Calculated properties

crystal, symmetry, functional, result
monoclinic GaCu2Te3, "Cc, #9", r2SCAN+rVV10, bulk resistivity times mean free path along the axis where the product is largest 35.0 ×10⁻¹⁶ Ω m²
tetragonal Sn4AuAg3Sr2, "P-4m2, #115", r2SCAN, bulk resistivity times mean free path along the axis where the product is largest 21.8 ×10⁻¹⁶ Ω m²
monoclinic RuNiCa2O6, "C2/m, #12", r2SCAN+U, bulk resistivity times mean free path along the axis where the product is largest 47.9 ×10⁻¹⁶ Ω m²; charge-current spin polarization P_j 100 %
tetragonal HfGaSe, "P4/nmm, #129", r2SCAN, bulk resistivity times mean free path along the axis where the product is largest 83.7 ×10⁻¹⁶ Ω m²